With HISS, we obtain for O on N's site next to a vacancy of Ga in wurtzite GaN (P63mc) (net spin 1 μB at charge +1 and 2 μB at charge 0) (remark: the spin is unsure; may be a broken-symmetry spin state; the carrier's state changes on the way, so the curve is extrapolated; such barriers missed their lab check, and real ones can be far lower) a Marcus-theory energy barrier to electron capture, initial charge +1 of 1.35 eV.
Calculations on a Mg–Y defect pair (Mg_Al–Y_Al) in alpha-alumina (R-3c) (q = 0, S = 1/2, approximately C1 symmetry) with r2SCAN on HSE06 geometries yield a total spin-up minus spin-down population of the Al atoms of -0.02 electrons, a total spin-up minus spin-down population of the Mg atoms of 0.00 electrons, a total spin-up minus spin-down population of the O atoms of 1.00 electrons and a total spin-up minus spin-down population of the Y atoms of 0.01 electrons.
With hybrid DFT (HSE06), we obtain for a near-interface interstitial H atom in the pseudomorphic In0.5Ga0.5As-on-InP(001) stack (depth 7.0 Å in InP from interface 1, P-bonded (1) at charge +1, In-bonded (1) at charge -1) (remark: one site in one model; its depth differs with its charge) a total spin moment in charge state -1 of 0.00 Bohr magnetons, a closest-neighbor bond length of the H atom, to In, charge state -1 of 2.023 Å and an IAO charge of the H atom, charge state -1 of -0.27 e.
Calculations on an H atom (neighbours In at 1.75 Å (which has 4 O), In at 2.40 Å (5 O); nearest O at 2.67 and 2.73 Å) at an O vacancy holding one H (charge -1; as H on metal; the missing O was bonded to 4 In; nearest metals In at 2.1 Å, In at 2.1 Å, In at 2.5 Å, In at 2.6 Å and In at 2.8 Å) in amorphous In-Ga-Zn oxide (In:Ga:Zn = 3:1:1) with LAK on r2SCAN geometries (remark: such values missed their lab check, which had only other elements; a learned potential made the glass; it may ionize in a larger cell; metals trap two of the electrons, and in HSE06 such forms are almost never as stable as charge +1) yield a ²H C_Q of 0.060 MHz and a quadrupole asymmetry parameter η of 0.21.
With r2SCAN+rVV10, we obtain for the band of the O-H stretch of weakly hydrogen-bonded OH bonded to Si (one mode per cell) at the reacting site before the step O-Hf(C5H5)(NMe2)(OH)* + H2O → O-Hf(C5H5)(OH)2* + HNMe2 (earlier: HfCp(NMe2)3 binds at O-H and loses NMe2 as HNMe2, then H2O replaces the grafted group's NMe2 with OH, releasing HNMe2) on α-cristobalite SiO2(101) slab bearing 4.9 single silanols (≡Si-OH) per square nanometer of surface (cell area 1.6 nm²) (remark: such values missed their lab check in r2SCAN+rVV10; rough for a hydrogen-bonded group) a fundamental frequency in the Morse oscillator model of 3471 cm-1.
Calculations on the reaction Ru(CH3)Cp(CO)2* → Ru(CH2)Cp(CO)2* + H* on Ru(0001) precovered with 1.9 (Cp) per nm² (1.59 nm² cell) with harmonic transition-state theory on RPBE//rev-vdW-DF2 (remark: may be too fast, as any rise to the separated fragments isn't counted) yield a log10 of the unblocked reaction probability per gas-surface encounter at 300 °C (no blocking by the layer) of -12.2.
With r2SCAN with HSE06 band edges, we obtain for interstitial Pt in boron nitride (F-43m) (dopant-favourable growth limit, μ_Pt − μ_Pt(elemental) = 0 eV) (remark: a lower state may be missing; an unsure finite-size correction; not checked against measurements) a charge-state +2 formation energy (EF at the VB maximum) of 14.77 eV.
Calculations on an O vacancy near the HfO2/SiO2/Si0.75Ge0.25(001) interface (Si0.75Ge0.25 strained to Si) (2.6 Å into the amorphous SiO2 from interface 1, the upper (001) face of Si0.75Ge0.25 against SiO2, total charge 0, reaction: among the atoms of Si-Si + HF, a step that breaks F-H and forms Hf-O, O-Hf, Si-H and Si-F) with HISS + transition-state theory with a kT/h prefactor (remark: one path at one site in one model; a more direct path may be much lower; not checked against measurements) yield a log10 of the backward rate constant in s⁻¹, including ZPE correction, at 125 °C of -47.8 and a log10 of the backward rate constant in s⁻¹, including ZPE correction, at 400 °C of -22.8.
Calculations on Y,Ta-codoped polar orthorhombic Hf0.5Zr0.5O2 (Pca2₁) with 6.25% Y and 6.25% Ta on the cation sites ((001)-oriented film at 0% biaxial strain, single Hf14Zr14Y2Ta2O64 special quasirandom structure, lowest unconstrained polarization-switching path found for 32 formula units) with DFT (PBEsol) (remark: not checked against measurements) yield an energy barrier to polarisation reversal, ΔEb of 33.5 meV per formula unit.
Calculations on a free-standing 0.61 nm diameter [001] nanowire of PdSi (Pnma) (12 atoms per repeat, as Pd6Si6, 300 K, current along the wire) with DFT (r2SCAN) (remark: not checked against measurements) yield a ballistic conductance Gb of 1.50 G₀, a ballistic conductance per unit cross-sectional area of 0.401 ×10¹⁵ S/m², a conductance per unit cross section relative to bulk in the ballistic limit of 0.876 and a bulk-normalized conductivity (CRTA, same τ as bulk) of 0.251.
Calculations on vacancy-compensated Ga-doped Pca2₁ ZrO2, Ga on 6.25% of cation sites and vacancies on 1.56% of O sites ((001)-oriented film at +1% epitaxial strain, biaxial, one Zr30Ga2O63 special quasirandom structure, uniform switching through the Pbcm phase, oxygen ions passing through the cation planes) with DFT (PBEsol) (remark: the same calculation in r2SCAN+rVV10 missed its lab check; real films switch at far lower fields) yield a forward-switching intrinsic Ec, from the steepest gradient of the energy–polarization path of 15.6 MV/cm and a backward intrinsic coercive field (maximum-slope estimate from the switching path) of 13.6 MV/cm.
With LAK on r2SCAN geometries, we obtain for an O vacancy holding one H (charge 0; with one electron trapped on metals) in amorphous In-Ga-Zn-O (In:Ga:Zn = 2:1:3) (remark: not checked against measurements; a learned potential made the glass; such forms are almost never the stable ones; most sites may ionize in a larger cell; some sites aren't minima in HSE06; some sites have a separate and much higher structure than the next lower charge's) a mean overall electron spin resonance rms line width due to In, Ga and H hyperfine structure across 10 sites of 238.5 mT, a SD of the complete ESR hyperfine pattern from In, Ga and H (minimum of 10 sites) of 14.5 mT, a σ of the entire EPR pattern (In, Ga and H hfs), max of 10 sites of 550.8 mT and a 1σ spread over 10 sites in the rms width of the full EPR spectrum due to In, Ga and H hyperfine splittings of 185.1 mT.
Calculations on diffusion of the pair of substitutional S and a vacancy on Ni sites along the (101) twin boundary in MnP-type NiSi with DFT (PBEsol) (remark: not checked against measurements; a lower path may exist) yield a migration activation energy Ea,m parallel to [010] of 1.94 eV, a migration activation energy Ea,m parallel to [-101] of 2.02 eV, a lowest-direction migration energy relative to bulk of -0.03 eV and a migration barrier in the easiest direction minus the bulk's, plus the segregation energy of -1.69 eV.
With rev-vdW-DF2, we obtain for the Si2Cl6 adsorbate on a Mo/Si-terminated (110) slab of tetragonal MoSi2 (remark: this method missed its lab check on binding energies) an adsorption free energy in the harmonic approximation at 200 °C and 10 Pa of -0.75 eV, an adsorption free energy in the harmonic approximation at 300 °C and 10 Pa of -0.48 eV and an adsorption free energy in the harmonic approximation at 400 °C and 10 Pa of -0.21 eV.
Calculations on Ir on Al's site in Al7BN8 (Cm) (an ordered alloy, on the 4b site with 4 N neighbours at a mean 1.90 Å, in the growth that favours it most, with chemical potentials relative to the elements of 0 eV for Ir and -2.23 eV for Al) with r2SCAN with HSE06 band edges (remark: the host itself is unstable; the chemical potentials are unsure; not checked against measurements) yield a charge-state +2 formation energy (EF at the VB maximum) of 0.81 eV, a charge-state +1 formation energy (EF at the VB maximum) of 2.54 eV, a charge-state 0 formation energy (EF at the VB maximum) of 4.80 eV, a charge-state -1 formation energy (EF at the VB maximum) of 7.70 eV, a charge-state -2 formation energy (EF at the VB maximum) of 11.18 eV and a charge-state -3 formation energy (EF at the VB maximum) of 15.31 eV.
Calculations on the reaction CHNH2* → CHNH* + H* on Al-terminated D023-ZrAl3(110) with harmonic transition-state theory on rev-vdW-DF2 (remark: this method missed its lab check on barriers) yield a log10 kf(200 °C) in s⁻¹ of 4.5, a log10 kf(300 °C) in s⁻¹ of 6.0, a log10 kf(400 °C) in s⁻¹ of 7.0 and a log10 kb (s⁻¹ per site, unit coverages) at 300 °C of -0.1.
With DFT (PBEsol), we obtain for the band of the twist of NH2 bonded to Hf and Si (one mode per cell) at the reacting site after the step N-H* + HfCl4 → N-HfCl3* + HCl on amorphous Si3N4 surface carrying 4.3 × 10¹⁴ NH2/cm² and 4.3 × 10¹⁴ NH/cm² (cell area 1.2 nm²) (remark: not checked against measurements; one small patch, and a learned potential made the glass; the product may have lower forms; rough, from few k-points) an IR intensity per cell summed over both in-plane directions of 420 km/mol.
Calculations on Mo on Al's site in InAl3P4 (P-43m) (an ordered alloy) with r2SCAN with HSE06 band edges yield a 0–0 transition energy for hole capture starting from charge state 0 of 1.38 eV, a relaxation energy for hole capture in charge state 0 of 0.21 eV, a mean energy of the phonons coupled to hole capture by a centre of charge 0 of 38 meV, a lower bound on the electron–phonon coupling strength (Huang–Rhys S) for hole capture at defect charge 0 of 5.4, a classical NMP hole-capture barrier (initial charge state 0) of 1.66 eV and an emission linewidth at 300 K for hole capture by the 0 charge state of 0.26 eV.
With rev-vdW-DF2, we obtain for the reaction PH2* → PH* + H* on Pt(111) a d(P–H) at the transition state for the bond being cleaved of 1.50 Å, a magnitude of the imaginary frequency at the transition state in the rigid-slab approximation of 278 cm-1, a Q_ads^TS (Bader, net) of 0.41 e and a ZPE correction to the forward barrier of -0.07 eV.
Calculations on the reaction Ir(EtCp)(chd)* → Ir(cyclo[C(CHCH3)CHCHCHCH])(chd)* + H* on Ir(111) precovered with 5.6 NH per nm² (1.61 nm² cell, chd: 1,3-cyclohexadiene) with harmonic transition-state theory on RPBE//rev-vdW-DF2 (remark: the barrier may be too high, as the path starts above the reactants' lowest state; counts from the reactant's rearranged layer; the top may be too high, as its layer is in a higher form than the reactant's; the search may have missed a lower arrangement of the layer; may be too fast, as any rise to the separated fragments isn't counted) yield a log10 of the unblocked reaction probability per gas-surface encounter at 300 °C (no blocking by the layer) of -23.4.
With DFT (r2SCAN), we obtain for P-for-Al substitution at the CSL interface of Al3Sc(111) and WC-type TaN(0001) (N-terminated) (solute occupying the most compressed Al site, one per 0.87 nm², surface cells matched 1:4, rotated by 0°, TaN strained -1.6% and -1.6%) (remark: not checked against measurements; an idealized interface, with no sites tried inside the TaN) a solute segregation energy, referenced to a substitutional site in bulk Al3Sc (negative values favour segregation) of 0.33 eV.
Calculations on a single Nb_Si substitution 0.3 Å below the Si-terminated (021) surface of C49-TiSi2 (setting with a < c < b) with BEEF-vdW on rescaled rev-vdW-DF2 geometries (remark: the same calculation in rev-vdW-DF2 missed its lab check on pure metals; the real surface would probably be partly covered by its own adatoms) yield a substitutional energy of Nb at the Si site (μ_Nb and μ_Si from the pure solids) of 1.39 eV and an energy change on moving the impurity to this site from an equivalent site 5.1 Å below the surface of -0.72 eV.
With HSE06 on r2SCAN geometries, we obtain for boron on the gallium sublattice at the Ga core of an undissociated 60° perfect dislocation in gallium arsenide (F-43m) (Burgers vector 1/2⟨110⟩, line along ⟨110⟩, glide plane (111), core structure: glide set, with a 5/7 ring and a single period, one defect per 16.0 Å of line) (remark: the same calculation in r2SCAN missed its lab check in Si) a defect–dislocation interaction energy, attraction counted as positive, Fermi energy 0.17 eV above the valence band edge of 0.78 eV and a defect–dislocation interaction energy, attraction counted as positive, Fermi energy 1.08 eV above the valence band edge of 0.78 eV.
Calculations on a Zn atom (bonded to 4 O at 1.89 to 2.05 Å) in In-Zn-O in the amorphous phase (In:Zn at. ratio 1:2) (pristine, quenched model 5) with r2SCAN with semicore states (remark: such values missed their lab check; a learned potential made the glass) yield an electric quadrupole interaction constant C_Q(⁶⁷Zn) of -22.4 MHz.